Calculated properties

harmonic transition-state theory on rev-vdW-DF2 gives the elementary step C₂H₂* + * → CHC* + H* on Ir(211) (remark: this method missed its lab check on barriers) a log10 of the forward rate constant in s⁻¹ (200 °C) of 9.3, a log10 of the forward rate constant in s⁻¹ (300 °C) of 10.0, a log10 of the forward rate constant in s⁻¹ (400 °C) of 10.6, a log10 of the backward rate constant in s⁻¹ (300 °C, per site at unit coverages) of 5.5 and a log10 of the reaction probability per collision from the gas (300 °C) of 0.0.

harmonic transition-state theory on rev-vdW-DF2 gives Al(CH₃)₃(ads) → Al(CH₃)₂(ads) + CH₃(ads) on F-covered Mo(110), initial F coverage 10.7 atoms nm⁻² (1.12 nm² cell) (remark: this method missed its lab check on clean surfaces' barriers; the layer rearranges into a higher form than its reference, and a lower one may exist; the layer has a lower arrangement that the search missed; the saddle has no imaginary mode on a rigid slab; may be too fast, as any rise to the separated fragments isn't counted) a log10 of the forward rate constant in s⁻¹ (200 °C) of 10.3, a log10 of the forward rate constant in s⁻¹ (300 °C) of 10.7 and a log10 of the forward rate constant in s⁻¹ (400 °C) of 11.0.

harmonic transition-state theory on optB88-vdW//rev-vdW-DF2 predicts that CNC(CH₃)NC* dissociation into CH₃CNC* and CN* on Ru(0001) (remark: the same calculation in rev-vdW-DF2 missed its lab check on barriers) has a log10 of the forward rate constant in s⁻¹ (200 °C) of -2.9, a log10 of the forward rate constant in s⁻¹ (300 °C) of -0.3, a log10 of the forward rate constant in s⁻¹ (400 °C) of 1.6 and a log10 of the backward rate constant in s⁻¹ (300 °C, per site at unit coverages) of 3.8.

harmonic transition-state theory on optB88-vdW//rev-vdW-DF2 gives Al(N(CH₃)₃)* → Al* + N(CH₃)₃* on the Rh(111) surface (remark: the same calculation in rev-vdW-DF2 missed its lab check on barriers) a log10 of the forward rate constant in s⁻¹ (200 °C) of 2.5, a log10 of the forward rate constant in s⁻¹ (300 °C) of 4.4, a log10 of the forward rate constant in s⁻¹ (400 °C) of 5.7 and a log10 of the backward rate constant in s⁻¹ (300 °C, per site at unit coverages) of 7.1.

harmonic transition-state theory on r2SCAN+rVV10//rev-vdW-DF2 predicts that the reaction Al(C2H5)(acac)* → Al(C2H5)* + acac* on Al-terminated θ-CuAl2(001) (acac: acetylacetonate) (remark: the same calculation in rev-vdW-DF2 missed its lab check on barriers; DFT didn't follow the whole path) has a log10 of the forward rate constant in s⁻¹ (200 °C) of 2.1, a log10 of the forward rate constant in s⁻¹ (300 °C) of 3.9 and a log10 of the forward rate constant in s⁻¹ (400 °C) of 5.2.

harmonic transition-state theory on rev-vdW-DF2 gives AlClF₂* ⟶ AlF₂* + Cl* at the Al-terminated (110) facet of γ-phase TiAl (remark: this method missed its lab check on barriers) a log10 of the forward rate constant in s⁻¹ (200 °C) of 7.9, a log10 of the forward rate constant in s⁻¹ (300 °C) of 8.8, a log10 of the forward rate constant in s⁻¹ (400 °C) of 9.4, a log10 of the backward rate constant in s⁻¹ (300 °C, per site at unit coverages) of 11.9 and a log10 of the reaction probability per collision from the gas (300 °C) of 0.0.

harmonic transition-state theory on r2SCAN+rVV10//rev-vdW-DF2 gives Ni(CO)₂_ad → Ni(CO)_ad + CO_ad on NiSi(010) (Ni/Si-term., b < a < c) (remark: the same calculation in rev-vdW-DF2 missed its lab check on barriers) a log10 of the forward rate constant in s⁻¹ (200 °C) of 12.5, a log10 of the forward rate constant in s⁻¹ (300 °C) of 12.5, a log10 of the forward rate constant in s⁻¹ (400 °C) of 12.5 and a log10 of the backward rate constant in s⁻¹ (300 °C, per site at unit coverages) of 9.4.

harmonic transition-state theory on optB88-vdW//rev-vdW-DF2 predicts that CNH₂* → NH₂* + C* on W(110) (remark: the same calculation in rev-vdW-DF2 missed its lab check on barriers) has a log10 of the forward rate constant in s⁻¹ (200 °C) of 4.4, a log10 of the forward rate constant in s⁻¹ (300 °C) of 6.0, a log10 of the forward rate constant in s⁻¹ (400 °C) of 7.2 and a log10 of the backward rate constant in s⁻¹ (300 °C, per site at unit coverages) of -1.7.

harmonic transition-state theory on rev-vdW-DF2 gives surface decomposition of AlI₃* to AlI₂* + I* on the Al termination of Al₃Ta(110) (remark: this method missed its lab check on barriers) a log10 of the forward rate constant in s⁻¹ (200 °C) of 8.7, a log10 of the forward rate constant in s⁻¹ (300 °C) of 9.4, a log10 of the forward rate constant in s⁻¹ (400 °C) of 9.8, a log10 of the backward rate constant in s⁻¹ (300 °C, per site at unit coverages) of 11.4 and a log10 of the reaction probability per collision from the gas (300 °C) of 0.0.

harmonic transition-state theory on r2SCAN+rVV10//rev-vdW-DF2 predicts that surface decomposition of CH₃C(C)CH₂* to CH₃C(C)CH* + H* on the Si termination of TaSi₂(101̄2) (remark: the same calculation in rev-vdW-DF2 missed its lab check on barriers; the surface itself rearranges) has a log10 of the forward rate constant in s⁻¹ (200 °C) of 6.5, a log10 of the forward rate constant in s⁻¹ (300 °C) of 7.6 and a log10 of the forward rate constant in s⁻¹ (400 °C) of 8.4.

harmonic transition-state theory on optB88-vdW//rev-vdW-DF2 predicts that the reaction CH2N* → HCN* + H* on Co/Si-terminated CoSi(100) (remark: the same calculation in rev-vdW-DF2 missed its lab check on barriers) has a log10 of the forward rate constant in s⁻¹ (200 °C) of 4.9, a log10 of the forward rate constant in s⁻¹ (300 °C) of 6.5, a log10 of the forward rate constant in s⁻¹ (400 °C) of 7.6 and a log10 of the backward rate constant in s⁻¹ (300 °C, per site at unit coverages) of 9.6.

harmonic transition-state theory on rev-vdW-DF2 gives the reaction COH* → CO* + H* on N/Ti-terminated TiN(100) (remark: this method missed its lab check on barriers) a log10 of the forward rate constant in s⁻¹ (200 °C) of 5.3, a log10 of the forward rate constant in s⁻¹ (300 °C) of 6.5, a log10 of the forward rate constant in s⁻¹ (400 °C) of 7.3 and a log10 of the backward rate constant in s⁻¹ (300 °C, per site at unit coverages) of -2.6.

harmonic transition-state theory on r2SCAN+rVV10//rev-vdW-DF2 gives dissociation of adsorbed CH₂NH into CHNH* and H* on Si-terminated t-MoSi₂(112) (tetragonal) (remark: the same calculation in rev-vdW-DF2 missed its lab check on barriers) a log10 of the forward rate constant in s⁻¹ (200 °C) of 0.8, a log10 of the forward rate constant in s⁻¹ (300 °C) of 2.9, a log10 of the forward rate constant in s⁻¹ (400 °C) of 4.5, a log10 of the backward rate constant in s⁻¹ (300 °C, per site at unit coverages) of 4.9 and a log10 of the reaction probability per collision from the gas (300 °C) of 0.0.

harmonic transition-state theory on optB88-vdW//rev-vdW-DF2 gives the elementary step AlH₂I* + * → AlH₂* + I* on Cu(111) (remark: the same calculation in rev-vdW-DF2 missed its lab check on barriers) a log10 of the forward rate constant in s⁻¹ (200 °C) of 11.9, a log10 of the forward rate constant in s⁻¹ (300 °C) of 12.1, a log10 of the forward rate constant in s⁻¹ (400 °C) of 12.1, a log10 of the backward rate constant in s⁻¹ (300 °C, per site at unit coverages) of 12.3 and a log10 of the reaction probability per collision from the gas (300 °C) of 0.0.

harmonic transition-state theory on RPBE//rev-vdW-DF2 gives surface decomposition of AlClF₂* to AlClF* + F* on the Al termination of Al₃Ti(110) a log10 of the forward rate constant in s⁻¹ (200 °C) of 6.9, a log10 of the forward rate constant in s⁻¹ (300 °C) of 8.0, a log10 of the forward rate constant in s⁻¹ (400 °C) of 8.8, a log10 of the backward rate constant in s⁻¹ (300 °C, per site at unit coverages) of 11.5 and a log10 of the reaction probability per collision from the gas (300 °C) of 0.0.